Calculated properties

Within MS1, Sc$_2$Pd$_5$Al (space group Pbam, orthorhombic) is found to have a density of states within about 0.4 eV of the Fermi level of 0.493 states/eV per atom. Within HSE, Ba$_2$SrAg (space group Pnma, orthorhombic) is found to have a calculated band gap of 0.0 eV. the (11$\bar{2}$0) Ru$_3$Pt$_2$Ni surface (space group P3m1, trigonal) (4.1 Å slab) was studied in r²SCAN, where its net moment equals 0.6 μB/atom. A Ga-on-B substitution in Rb$_3$BAs$_2$ (space group C2/c, monoclinic) (Ga doping level: 25%) was studied in DD-RSH-CAM+SOC (remark: doubtful: differences from other cells or methods may come from unequal k-meshes, smearings or other settings), where its calculated widest gap near the Fermi level equals 2.514 eV and its calculated gap between filled and empty levels equals 2.514 eV. Within HSE, the (010) surface of Mg2Nb2O7 (space group C2/m) (13.1 Å film) is found to have an ionization energy of 8.1 eV. A neutral Na vacancy defect in NaBaHgBi (space group F$\bar{4}$3m, cubic) (relative to the pure elements, supercell of 32 atoms) was studied in r²SCAN, where its defect formation energy equals 1.8 eV. TaCo$_3$Al$_2$ (space group P4/mmm, tetragonal) was studied in HSE, where its calculated band gap equals 0.0 eV. Within r²SCAN, Ba$_3$CaS$_4$ (space group Cmmm, orthorhombic) is found to have an energy of formation of -2.4 eV/atom. The neutral Bi self-interstitial in Sr$_4$Bi$_2$O (space group P2$_1$/m, monoclinic) (relative to the pure elements, supercell of 28 atoms) was studied in r2SCAN+D3(BJ)-ATM (remark: doubtful: it includes the strain energy of another functional's geometry), where its defect formation energy equals 0.6 eV. The (111) surface of Ag3ZnIn8 (space group Pm-3m) (11.3 Å film) was studied in HSE (remark: doubtful: it includes the strain energy of another functional's geometry), where its surface energy equals 0.6 J/m2. Neutral Y on the Zn site in Y$_4$ZnN$_3$ (space group P6$_3$/mmc, hexagonal) (48-atom simulation cell) was studied in r²SCAN, where its mean outward shift of the defect site's first shell of neighbours equals 0.088 Å and its largest shift of a host atom equals 0.201 Å. Within r²SCAN, Ti$_3$MnO$_8$ (space group Cm, monoclinic) is found to have a net moment of 0.2 μB/atom.